First-principles data

- Hf2AsSe6 (No. 12): r2SCAN+rVV10 enthalpy of formation -0.99 eV/atom
- PaCuP2 (No. 139): DFT-r2SCAN L* 78, a* -1, CIELAB b* -1, metric chroma C*ab 2